DFT results

| formula | symmetry | system | functional | remark | result |
|---|---|---|---|---|---|
| monoclinic MgCuF6 (magnesium copper fluoride) | C2/m, no. 12 | - | SevenNet-0 (machine-learned potential) | doubtful: it relaxed to a cell whose proportions differ from the given one's by over 8%; without LO-TO splitting | highest-frequency Γ mode without LO–TO splitting 533 1/cm |
| TaWTiS6 | Cm | - | DFT-LDA | doubtful: it includes the strain energy of another functional's geometry | formation energy -1.3 eV/atom |
| cubic ScAgIn2 intermetallic | Fm-3m, no. 225 | - | DFT-LDA | - | formation energy -0.3 eV/atom |
| tetragonal LaLuN2 (lanthanum lutetium nitride) | P4/mmm, no. 123 | - | DFT (r2SCAN) | - | bulk elastic modulus 150 GPa |
| orthorhombic SrAuIn intermetallic | Pnma, no. 62 | +2.25% biaxial strain in the (001) plane, other dimensions held | hybrid DFT (HSE06) | - | calculated E_gap 0.0 eV |
| rhombohedral Sc2Rh4ZnAl intermetallic | R-3m, no. 166 | on the lattice of Sc2Rh4ZnSn | DFT (r2SCAN) | - | C33 225.7 GPa; C44 67.56 GPa; ν_VRH 0.289; longitudinal sound speed in the polycrystalline material 5.345 km s⁻¹; speed of sound (shear waves, polycrystal) 2.913 km s⁻¹; Debye characteristic temperature from elastic data 387.6 K |
| rhombohedral BaCoNi3O8 (barium cobalt nickel oxide) | R-3m, no. 166 | - | hybrid DFT (HSE06) | - | mean atomic volume 13 A^3/atom |
| C5H3I2N | Fmm2 | at 2 GPa | PBEsol0 | - | calculated minimum vertical band gap 4.963 eV |